Ta₃B₂ (P4/mbm, no. 127), substitutional Cd on the Ta site (CdTa) (6-fold site), 1/24 substitution; PET-OMat-S (machine-learned potential); energy of substitution 4.4 eV
Ti2Ag (I4/mmm), In substituting for Ti, 1 in 18; MACE-MPA-0 (machine-learned potential); energy of substitution 0.2 eV
A15 Nb₃Ir, substitutional Na on the Ir site (NaIr), 1/8 substitution; SevenNet-0 (machine-learned potential); energy of substitution 4.7 eV
In₂Ga₄PAs₅ (Cm, no. 8), substitutional Pb on the In site (PbIn) (next to 2 As and 2 P), 1/6 substitution; DFT-r2SCAN; energy of substitution 1.6 eV
KNaPdSe₂ (Cmc2₁, no. 36), substitutional Al on the Pd site (AlPd), 1/6 substitution; DFT-PBEsol; energy of substitution 0.1 eV
TaMo₂CrN₂ (P4mm, no. 99), substitutional C on the N site (CN) (next to 4 Cr, 1 Mo and 1 Ta), 1/8 substitution; DFT-r2SCAN; energy of substitution 1.5 eV
B2 TiRu, substitutional La on the Ti site (LaTi), 1/16 substitution; DFT-PBEsol; energy of substitution 3.5 eV
Mg₂MoPd₉ (P4/mmm, no. 123), substitutional In on the Mg site (InMg), 1/8 substitution; DFT-HSE06; energy of substitution -0.1 eV
Pd3InAs (P1), Ge substituting for In (site 1 of 2), 1 in 6; DFT-HSE06 (remark: doubtful: it includes the strain energy of another functional's geometry); energy of substitution 0.3 eV
Sc₂Zn₃In₃ (Pmmm, no. 47), substitutional Lu on the Sc site (LuSc), 1/8 substitution; DFT-PBEsol; energy of substitution 0.1 eV
NbWCr₂ (P4/mmm, no. 123), substitutional Hf on the W site (HfW), 1/8 substitution; DFT-PBEsol; energy of substitution 0.3 eV
Ca₂Ni₃AgSb₄ (P-4m2, no. 115), substitutional Au on the Ag site (AuAg), 1/4 substitution; DFT (LDA) (remark: doubtful: it includes the strain energy of another functional's geometry); energy of substitution -0.3 eV
Rb2NbF6 (P-3m1), O substituting for F, 1 in 18; DFT-HSE06 (remark: doubtful: the cell isn't fully relaxed); energy of substitution -1.5 eV
cubic CaSiO3 perovskite (Pm-3m), Rh substituting for Si, 1 in 8; BLYP; energy of substitution 6.7 eV
Sr₃Pd₇In₂ (R-3m, no. 166), substitutional Na on the Sr site (NaSr) (20-fold site), 1/12 substitution; DFT-r2SCAN; energy of substitution 0.7 eV
Cu₂Cr₃TaS₈ (P2/m, no. 10), substitutional Co on the Cu site (CoCu), 1/4 substitution; DFT-PBEsol (remark: not the ground state; doubtful); energy of substitution -0.2 eV
B₅P₂As₂Sb (Imm2, no. 44), substitutional Hg on the B site (HgB) (next to 2 As and 2 Sb), 1/25 substitution; DFT-PBEsol; energy of substitution 3.1 eV
NiAs-type AlP (P6₃/mmc, no. 194), substitutional C on the P site (CP), 1/18 substitution; DFT-PBEsol; energy of substitution 2.2 eV
BaN₆ (P2₁/m, no. 11), substitutional As on the N site (AsN) (site 5 of 6), 1/48 substitution; DFT-r2SCAN (remark: doubtful: two programs disagree under PBEsol); energy of substitution 3.0 eV
Hg₃Se₂Cl₂ (I2₁3, no. 199), substitutional Bi on the Se site (BiSe), 1/8 substitution; DFT-HSE06 (remark: doubtful: it includes the strain energy of another functional's geometry); energy of substitution 1.5 eV
K3CrO8 (I-42m), Cs substituting for K (12-fold site), 1 in 6; DFT-PBEsol; energy of substitution 0.2 eV
Cu₂ZnSnS₄ (I-4, no. 82), substitutional Si on the Zn site (SiZn), 1/4 substitution; r2SCAN+rVV10 (remark: doubtful: it includes the strain energy of another functional's geometry); energy of substitution 2.6 eV
Ga4NAs2Sb (I-4), O substituting for N, 1 in 4; SevenNet-0+D3(BJ) (machine-learned potential); energy of substitution -2.2 eV
TaP (I4₁md, no. 109), substitutional As on the P site (AsP), 1/18 substitution; r2SCAN-L (remark: doubtful: it includes the strain energy of another functional's geometry); energy of substitution 0.9 eV